Compound	Symmetry	Method	Magnetic canting angle θ [°]	Canting-induced net magnetic moment per magnetic atom [Bohr magnetons]
Fe2O(O2)2	I422	r²SCAN+U with spin-orbit coupling	0.34	0.028
Li2Mn2(SO4)3	Pbcn	r²SCAN+U with spin-orbit coupling	0.13	0.011
alpha-Fe2O3	R-3c	r²SCAN+U with spin-orbit coupling	0.08	0.007
perovskite CaMnO3	Pnma	r²SCAN+U with spin-orbit coupling	2.68	0.134